amorphous phase of In-Ga-Zn-O with 2:1:3 cation stoichiometry, Zn atom (bonded to 5 O; 3.95 Å from the defect) at an O vacancy (charge 0; the missing O was bonded to 1 In and 3 Zn; nearest metals In at 1.4 Å, Zn at 1.9 Å, Zn at 2.0 Å, Zn at 2.2 Å and Zn at 3.2 Å) | DFT-r2SCAN (remark: such values missed their lab check; a learned potential made the glass) | ⁶⁷Zn NMR quadrupolar coupling parameter C_Q: -30.8 MHz | asymmetry parameter η of the electric field gradient tensor: 0.51
amorphous GaZnO_x (Ga/Zn = 2/1), Zn atom (bonded to 4 O; 2.49 Å from the defect) at an O vacancy holding two H (charge 0; as two H on metals; the missing O was bonded to 2 Ga and 1 Zn; nearest metals Ga at 1.7 Å, Ga at 1.9 Å, Zn at 2.0 Å, Zn at 3.0 Å and Ga at 3.1 Å) | HSE06 on r2SCAN geometries (remark: such values missed their lab check; a learned potential made the glass) | ⁶⁷Zn NMR quadrupolar coupling parameter C_Q: 27.6 MHz
amorphous Ga-Zn oxide (Ga:Zn = 1:5), Zn atom (bonded to 3 O; to 4 O without the defect; 3.58 Å from the defect) at an O vacancy holding one H (charge -1; as H on metal; the missing O was bonded to 1 Ga and 3 Zn; nearest metals Zn at 1.6 Å, Zn at 2.2 Å, Zn at 2.2 Å, Ga at 2.3 Å and Zn at 3.3 Å) | DFT-r2SCAN (remark: such values missed their lab check; a learned potential made the glass; it may ionize in a larger cell; metals trap two of the electrons, and in HSE06 such forms are almost never as stable as charge +1) | ⁶⁷Zn NMR quadrupolar coupling parameter C_Q: 19.0 MHz | asymmetry parameter η of the electric field gradient tensor: 0.43
amorphous phase of In-Ga-Zn-O with 1:3:6 cation stoichiometry, Zn atom (bonded to 4 O at 1.90 to 2.04 Å), defect-free, quenched sample 7 | r2SCAN with semicore states (remark: such values missed their lab check; a learned potential made the glass) | ⁶⁷Zn NMR quadrupolar coupling parameter C_Q: 19.8 MHz
amorphous InZnO_x (In/Zn = 5/1), Zn atom (bonded to 4 O; 2.51 Å from the defect) at interstitial H (charge -1; as a hydroxyl; nearest metals Zn at 2.5 Å, Zn at 2.6 Å, In at 2.7 Å, In at 2.7 Å and In at 2.8 Å) | DFT-r2SCAN (remark: such values missed their lab check; a learned potential made the glass; it may ionize in a larger cell; metals trap two of the electrons, and in HSE06 such forms are almost never as stable as charge +1) | ⁶⁷Zn NMR quadrupolar coupling parameter C_Q: -7.1 MHz | asymmetry parameter η of the electric field gradient tensor: 0.84
amorphous InZnO_x (In/Zn = 1/3), Zn atom (bonded to 4 O; 3.99 Å from the defect) at an O vacancy holding one H (charge -1; as H on metal; the missing O was bonded to 1 In and 3 Zn; nearest metals In at 1.5 Å, Zn at 1.8 Å, Zn at 1.9 Å, Zn at 2.2 Å and In at 3.3 Å) | DFT-r2SCAN (remark: such values missed their lab check; a learned potential made the glass; it may ionize in a larger cell; metals trap two of the electrons, and in HSE06 such forms are almost never as stable as charge +1) | ⁶⁷Zn NMR quadrupolar coupling parameter C_Q: 19.3 MHz | asymmetry parameter η of the electric field gradient tensor: 0.76
amorphous GaZnO_x (Ga/Zn = 1/1), Zn atom (bonded to 4 O at 1.85 to 2.03 Å), defect-free, quenched sample 7 | r2SCAN with semicore states (remark: such values missed their lab check; a learned potential made the glass) | ⁶⁷Zn NMR quadrupolar coupling parameter C_Q: -23.5 MHz
amorphous phase of In-Ga-Zn-O with 3:2:1 cation stoichiometry, Zn atom (bonded to 4 O at 1.88 to 2.01 Å), defect-free, quenched sample 3 | LAK on r2SCAN geometries (remark: such values missed their lab check; a learned potential made the glass) | ⁶⁷Zn NMR quadrupolar coupling parameter C_Q: -23.4 MHz
amorphous InZnO_x (In/Zn = 1/5), Zn atom (bonded to 4 O at 1.96 to 2.04 Å) (the higher in coupling of 2 such), defect-free, quenched sample 6 | r2SCAN with semicore states (remark: such values missed their lab check; a learned potential made the glass) | ⁶⁷Zn NMR quadrupolar coupling parameter C_Q: 32.3 MHz
amorphous InZnO_x (In/Zn = 1/1), Zn atom (bonded to 4 O; 3.97 Å from the defect) at an O vacancy holding one H (charge -1; as H on metal; the missing O was bonded to 1 In and 2 Zn; nearest metals Zn at 1.8 Å, In at 2.4 Å, Zn at 2.4 Å, In at 3.4 Å and Zn at 3.7 Å) | LAK on r2SCAN geometries (remark: such values missed their lab check; a learned potential made the glass; it may ionize in a larger cell; metals trap two of the electrons, and in HSE06 such forms are almost never as stable as charge +1) | ⁶⁷Zn NMR quadrupolar coupling parameter C_Q: -25.0 MHz
amorphous GaZnO_x (Ga/Zn = 5/1), Zn atom (bonded to 4 O; 3.85 Å from the defect) at an O vacancy holding two H (charge +2; as one H on metal and a hydroxyl; the missing O was bonded to 3 Ga; nearest metals Ga at 1.9 Å, Ga at 2.0 Å, Ga at 2.1 Å, Zn at 3.0 Å and Ga at 3.1 Å) | DFT-r2SCAN (remark: such values missed their lab check; a learned potential made the glass; the sign means little, as η is near 1) | ⁶⁷Zn NMR quadrupolar coupling parameter C_Q: -22.0 MHz | asymmetry parameter η of the electric field gradient tensor: 0.93
amorphous InZnO_x (In/Zn = 1/2), Zn atom (bonded to 4 O; 2.36 Å from the defect) at two interstitial H from a split H2 (charge 0; as one H on metal and a hydroxyl; the metals nearest to either H are Zn at 1.6 Å, Zn at 2.4 Å, Zn at 2.4 Å, Zn at 2.5 Å and In at 2.6 Å) | LAK on r2SCAN geometries (remark: such values missed their lab check; a learned potential made the glass) | ⁶⁷Zn NMR quadrupolar coupling parameter C_Q: 18.4 MHz
amorphous In-Ga-Zn oxide (In:Ga:Zn = 5:1:3), Zn atom (bonded to 4 O; 2.91 Å from the defect) at an O vacancy with one H 3.7 Å away (charge +1; as H on metal; the missing O was bonded to 3 In and 1 Zn; the metals nearest to the vacant site are Zn at 1.6 Å, In at 2.1 Å, In at 2.6 Å, Zn at 3.0 Å and In at 3.0 Å) | HSE06 on r2SCAN geometries (remark: such values missed their lab check; a learned potential made the glass) | ⁶⁷Zn NMR quadrupolar coupling parameter C_Q: -20.4 MHz
amorphous phase of In-Ga-Zn-O with 3:1:1 cation stoichiometry, Zn atom (bonded to 4 O; 2.80 Å from the defect) at an O vacancy holding two H (charge +2; as one H on metal and a hydroxyl; the missing O was bonded to 2 In and 1 Ga; nearest metals Ga at 1.7 Å, In at 2.3 Å, In at 2.9 Å, In at 3.3 Å and Zn at 3.4 Å) | HSE06 on r2SCAN geometries (remark: such values missed their lab check; a learned potential made the glass; includes a lasting rearrangement of the glass) | ⁶⁷Zn NMR quadrupolar coupling parameter C_Q: 15.2 MHz
amorphous phase of In-Ga-Zn-O with 1:3:2 cation stoichiometry, Zn atom (bonded to 5 O; to 4 O without the defect; 3.35 Å from the defect) at an O vacancy holding two H (charge 0; as two H on metals; the missing O was bonded to 2 Ga and 2 Zn; nearest metals Zn at 1.9 Å, Ga at 2.0 Å, Ga at 2.1 Å, Zn at 2.4 Å and Zn at 3.4 Å) | DFT-r2SCAN (remark: such values missed their lab check; a learned potential made the glass) | ⁶⁷Zn NMR quadrupolar coupling parameter C_Q: -23.6 MHz | asymmetry parameter η of the electric field gradient tensor: 0.48
amorphous In-Ga-Zn oxide (In:Ga:Zn = 1:1:4), Zn atom (bonded to 4 O; to 5 O without the defect; 2.45 Å from the defect) at an O vacancy with one H 4.2 Å away (charge -1; as H on metal; the missing O was bonded to 1 In and 3 Zn; the metals nearest to the vacant site are Ga at 1.5 Å, In at 1.8 Å, Zn at 2.5 Å, Zn at 2.6 Å and Zn at 3.3 Å) | LAK on r2SCAN geometries (remark: such values missed their lab check; a learned potential made the glass; metals trap two of the electrons, and in HSE06 such forms are almost never as stable as charge +1) | ⁶⁷Zn NMR quadrupolar coupling parameter C_Q: 29.6 MHz